First-principles data

Within DD-r2SCANH, CH6N4O4 in P21/c (at 6 GPa) (remark: doubtful: the step to a band edge, which was taken from another method's bands, may not hold here) is found to have a calculated bandgap of 4.80 eV.

Within N12-SX, cubic Hf4Se in Pm-3m is found to have a calculated bandgap of 0.00 eV.

Within HSE06, BiF3 in Fm-3m is found to have a calculated bandgap of 5.79 eV.

Ti5Ir6Cu in Immm (on the lattice of Ti5Co6Cu) was studied in HSE06, where its calculated bandgap equals 0.00 eV.

Within MS0, trigonal BaPtTeS6 in P-31m is found to have a calculated bandgap of 0.00 eV.

hexagonal Ta2WN3 in P-6 was studied in PBEsol, where its calculated bandgap equals 0.00 eV.

Pd6AuCu2Sn3 in Pmmm (-0.75% biaxial strain in the (010) plane) was studied in r2SCAN+SOC, where its calculated bandgap equals 0.00 eV.

Within PBEsol+DMFT, Tl-2212 (Ba2CaCu2Tl2O8) (P = 16 GPa) is found to have a calculated bandgap of 0.00 eV.